compound & symmetry & case & functional & lowest optical phonon at the zone centre (negative if imaginary) [cm⁻¹] \\
\hline
CaMgCl$_4$ & P4/mmm, no. 123 & - & PBE & -88.04 \\
TiW & Pm$\bar{3}$m, no. 221 & (001) plane strained biaxially by +0.5% & PET-OMAD-S (machine-learned potential) & 259.4 \\